First-principles data

formula	theory	remark	surface reaction energy ΔE, each adsorbate in its own cell [eV]
the reaction CH3C(O)NC* + O* → CH2C(O)NC* + OH* on Ru(10-15)	r2SCAN+rVV10//rev-vdW-DF2	not checked against measurements	0.05